First-principles data

At the LAK level, HfNi2Si2 in I4/mmm, #139 (remark: not checked against measurements) shows a Fermi surface area (both spin channels included) of 31.0 Å⁻², a mean Fermi velocity v_F of 5.92 ×10⁵ m/s and a DOS at E_F of 0.469 states/(eV atom). At the HSE06 ΔSCF on r2SCAN geometries level, a complex of H in an interstitial position and a substitutional S impurity at the O site in monoclinic HfO2 in P21/c, #14 (charge -1, on the O site with 3 Hf at 2.04 to 2.14 Å, atom: O with 3 Hf at 2.01 to 2.32 Å, 2.7 Å from the defect) (remark: such values missed their lab check) shows an O 1s core-level shift relative to the same site in the perfect crystal of -0.64 eV and a ΔE_B(O 1s) relative to the perfect-crystal O site average of -0.90 eV. According to rev-vdW-DF2//r2SCAN+rVV10, butanal adsorbed on α-cristobalite SiO2(101) with 4.9 single silanols per nm² (molecularly adsorbed at 0.61 per nm²) (remark: the same calculation in r2SCAN+rVV10 missed its lab check; at best metastable, as a reacted form is lower in r2SCAN+rVV10) has an energy of adsorption, negative when adsorption is favorable of -0.80 eV. According to r2SCAN+rVV10//rev-vdW-DF2, the reaction cyclo[CH2CH2CHCHCH]* → CpH* + H* on Si/Ti-terminated C54-TiSi2(131) (axes a < b < c) (remark: not checked against measurements) has a reaction energy with each species adsorbed separately of 0.23 eV. According to DFT (r2SCAN), a Ga atom (bonded to 4 O and 1 H; to 5 O without the defect; 1.70 Å from the defect) at an O vacancy holding one H (charge -1; as H on metal; the missing O was bonded to 2 In and 2 Ga; nearest metals Ga at 2.0 Å, In at 2.1 Å, In at 2.2 Å, Ga at 2.2 Å and In at 3.5 Å) in amorphous mixed oxide of indium, gallium and zinc in the atomic proportions 3:2:1 (remark: not checked against measurements; a learned potential made the glass; metals trap two of the electrons, and in HSE06 such forms are almost never as stable as charge +1; without the cell's charged background, about 0.2 eV higher per unit of positive charge; with the core hole its sign may differ) has an initial-state ΔBE(Ga 1s) vs. the Ga mean in the defect-free film of 0.12 eV and an initial-state Ga 1s core-level shift (CLS) from the same atom's binding energy in the pristine structure of 0.21 eV. At the HSE06 on r2SCAN geometries level, an O atom (bonded to 2 In, 1 Ga and 1 Zn at 1.95 to 2.34 Å) in amorphous mixed oxide of indium, gallium and zinc in the atomic proportions 4:2:3 (quenched sample no. 6, free of defects) (remark: such values missed their lab check; a learned potential made the glass) shows a ¹⁷O quadrupolar coupling constant C_Q of 2.36 MHz. According to transition-state theory with Eckart tunneling on r2SCAN-D4//ωB97X-D3(BJ), the gas-phase reaction MoOF4 + SiCl(OSiH3)3 → Mo(OSi(OSiH3)3)ClF4 (second reactant: a molecular model of a chloride; surface modeled: silica) (remark: not checked against measurements) has a log10 k at 100 °C (high-pressure limit, k in cm³ molecule⁻¹ s⁻¹) of -31.1, a log10 k at 200 °C (high-pressure limit, k in cm³ molecule⁻¹ s⁻¹) of -28.1, a log10 k at 300 °C (high-pressure limit, k in cm³ molecule⁻¹ s⁻¹) of -26.0 and a log10 k at 400 °C (high-pressure limit, k in cm³ molecule⁻¹ s⁻¹) of -24.6. According to rev-vdW-DF2, the reaction CH3CH(CH3)CH(CH3)CH3* → CH3CH(CH3)C(CH3)CH3* + H* on Ru(0001) (remark: this method missed its lab check) has a forward activation barrier from the adsorbed reactant of 0.85 eV and a transition-state energy relative to the gas-phase reactant of 0.15 eV. At the B3LYP-D4/C-PCM with no outer waters level, [Ru(CH4N2O)(H2O)5]³⁺(aq) (octahedral, doublet, ligand bound by 1 carbonyl O; ligand, in any protonation state: urea) shows a bond length from Ru to the ligand's carbonyl O of 1.983 Å, a shortest Ru–OH2 bond length of 2.045 Å and a maximum Ru–O(water) bond length of 2.088 Å. According to ωB97M-V/SMD//B3LYP-D4, the aqueous cleavage of the Si-N bond of Si(NH2)3-NHSiH3 (a cluster model of silicon nitride) by acetic acid (3 further explicit waters, etchant at 1 mol/L, associative path) (remark: this method missed its lab check) has a Gibbs energy ΔG at 25 °C of the third intermediate (an adduct) referenced to infinitely separated reactants of -15.4 kJ mol⁻¹, a Gibbs free energy change from the separated reactants to the fourth intermediate (an adduct) at 25 °C of 30.4 kJ mol⁻¹, a ΔG for forming the fifth intermediate, an adduct, from the separate reactants at 25 °C of 14.4 kJ mol⁻¹, a TS6 Gibbs energy vs. free reactants (Si-N bond rupture, 25 °C) of 24.1 kJ mol⁻¹ and a relative free energy of the product complex (PC) at 25 °C, with the sum of the isolated reactants set to zero of -44.8 kJ mol⁻¹. According to ωB97M(2)//PBE0-D3(BJ), the gas-phase reaction Si(OMe)3(StBu) → Si(OMe)3(SH) + Me2C=CH2 (remark: not checked against measurements) has an enthalpy of activation at 298 K (one step) of 215.4 kJ mol⁻¹. At the rev-vdW-DF2 on r2SCAN+rVV10 geometries level, one Ne atom in amorphous Si4O5N2 (remark: not checked against measurements; a learned potential made the glass) shows a ΔE_sol (free gas → lowest-energy site, negative if exothermic, median over 5 cells) of -0.09 eV. According to PBEsol on rescaled r2SCAN geometries (VASP), As on In's site at the intrinsic stacking fault on (111) in AsIn in F-43m, #216 (charge state 0) (remark: not checked against measurements) has an E_seg at the site nearest the fault plane, negative for binding of -0.055 eV. At the ωB97M-V//PBE0-D3(BJ) level, the gas-phase reaction InCl2(OEt) → InCl2(OH) + C2H4 (remark: not checked against measurements) shows a reaction enthalpy at 298 K of 53.4 kJ mol⁻¹, a free energy change ΔG for the reaction at 298 K, 1 bar of 7 kJ mol⁻¹, a free energy change ΔG for the reaction at 500 K, 1 bar of -28 kJ mol⁻¹ and a free energy change ΔG for the reaction at 700 K, 1 bar of -62 kJ mol⁻¹. According to HSE06 on r2SCAN geometries, a Ga atom (bonded to 4 O; 3.80 Å from the defect) at interstitial H (charge +1; as a hydroxyl; nearest metals In at 2.6 Å, In at 2.6 Å, In at 2.8 Å, In at 2.9 Å and In at 3.1 Å) in amorphous mixed oxide of indium, gallium and zinc in the atomic proportions 3:1:1 (remark: such values missed their lab check; a learned potential made the glass; the sign means little, as η is near 1) has a nuclear quadrupole coupling constant C_Q of ⁷¹Ga of -13.7 MHz. According to scalar-relativistic r2SCAN, a two-atom system of uncharged As and I in free space (lowest-energy state found, ratio of the interatomic potential to the unscreened nuclear repulsion) (remark: not checked against measurements) has a Coulomb screening function at an internuclear distance of 0.7 Å of 0.0238, a Coulomb screening function at an internuclear distance of 0.8 Å of 0.0165, a Coulomb screening function at an internuclear distance of 0.9 Å of 0.0115, a Coulomb screening function at an internuclear distance of 1 Å of 0.00808, a Coulomb screening function at an internuclear distance of 1.1 Å of 0.00582 and a Coulomb screening function at an internuclear distance of 1.2 Å of 0.00425. According to rev-vdW-DF2//r2SCAN+rVV10, BF3 adsorbed on amorphous Al2O3 with 7.2 OH per nm² (coverage 0.90 per nm², intact) (remark: not checked against measurements; one small patch, and a learned potential made the glass; the surface is metastable, as it has a lower form; a bond of the surface opens) has an energy of adsorption, negative when adsorption is favorable of -1.49 eV. At the B3LYP-D4/C-PCM level, the first intermediate in the aqueous cleavage of the Si-Si bond of SiH2(OH)-SiH(SiH3)2 (a cluster model of silicon) by HF (3 further explicit waters, etchant at 1 mol/L, associative path; at this point: adduct) shows a d(Si–Si) for the bond to the leaving group of 2.363 Å, a Si–F distance to the incoming group of 1.818 Å and a ∠(new bond, bond to LG) of 89 °. According to r2SCAN-D4//ωB97X-D3(BJ), electron-attachment-induced NCO loss from gas-phase SiH(NCO) giving SiH⁻ (remark: not checked against measurements) has a thermochemical threshold at 0 K of 3.14 eV. At the DFT-PBEsol level, a 6-atom tungsten cluster adsorbed on θ-TaN(0001) whose next N sites are all filled by NH (most stable of the structures adsorbed flat) (remark: an idealized termination) shows a shortest W-W bond length in the cluster of 2.26 Å, a minimum distance to surface N atoms of 2.01 Å, a sum of the Bader charges of the cluster atoms of 2.05 e, a cluster-projected net spin moment, Hirshfeld scheme of 1.5 μB and an adhesion energy of the cluster to the support, without cluster relaxation energy (positive = attractive) of 4.98 eV. At the ωB97M-V//ωB97X-D3(BJ) level, the gas-phase ion-pair formation e⁻ + In(O)Me → InO⁻ + CH3⁺ + e⁻ (remark: not checked against measurements) shows a thermochemical threshold at 0 K of 9.79 eV. According to scalar-relativistic PBE0, a two-atom system of uncharged Be and Hg in free space (lowest state found, E(AB) − E(A) − E(B)) (remark: not checked against measurements) has a potential energy of interaction with the atoms 0.45 Å apart of 722.2 eV, a potential energy of interaction with the atoms 0.5 Å apart of 533.8 eV, a potential energy of interaction with the atoms 0.6 Å apart of 310.2 eV, a potential energy of interaction with the atoms 0.7 Å apart of 190.1 eV, a potential energy of interaction with the atoms 0.8 Å apart of 118.0 eV and a potential energy of interaction with the atoms 0.9 Å apart of 74.07 eV. At the r2SCAN+rVV10 level, a surface Zn atom (bonded to 3 O, and to N of the adsorbate; 0.7 Å below the adsorbate-free surface's top heavy atom) beside the adsorbed product of the step O-H* + Zr(NMe2)4 → O-Zr(NMe2)3* + HNMe2 on (0001)-oriented wurtzite-phase ZnO, surface-hydroxylated to 5.6 bridging OH groups/nm² (coverage 0.92 × 10¹⁴ cm⁻²) (remark: the slab has an unscreened polarization field; the product may have lower forms) shows a smallest bond length d(Zn–O) of 2.10 Å, a d_max(Zn–O) of 2.20 Å and a surface–adsorbate Zn–N bond length of 2.16 Å. At the DFT-PBEsol level, Hf on In's site in bixbyite In2O3 in Ia-3 (C2-symmetric In site, charge +1) shows a nearest-neighbor Hf–O distance (2 O atoms) of 2.06 Å, a k_stretch(Hf–O) for the 2 nearest O atoms of 7.2 eV/Å², a hafnium–oxygen separation for the 3rd to 4th closest neighbouring oxygen atoms of 2.08 Å, a Hf–O bond-stretching force constant k (3rd–4th closest O atoms) of 6.8 eV/Å², a Hf–O distance (5th to 6th nearest O atoms) of 2.17 Å and a Hf–O stretching force constant for the 5th to 6th nearest O atoms of 3.4 eV/Å².